Calculated properties

1. As2C2HfTi3 [P3m1, no. 156]: BLYP density of states within about 0.4 eV of the Fermi level 0.563 states/eV per atom
2. Al2MgPdPt2Zr3 [Amm2, no. 38], (010) surface, 6.2 Å slab: BEEF-vdW surface energy 2.02 J/m2